formula & space group & system & functional & result \\
\hline
SrMg4Tl2 & P42/mnm & - & Meep, on r2SCAN & wire-grid polarizer extinction ratio at 193 nm 0.7 dB; wire-grid polarizer transmittance at 193 nm 23 % \\
Mg$_{5}$Ta$_{3}$N$_{8}$ & No. 166 & wavelength: 633, thickness: 10 & r²SCAN & CIELAB red–green component -2; yellowness (b*) -8; chroma √(a*² + b*²) 8; total solar absorptance of a smooth, flat surface 69 %; T$_{vis}$ (daylight, 10 nm thick film) 78 %; width of the photon-energy range with indefinite permittivity 0.11 eV \\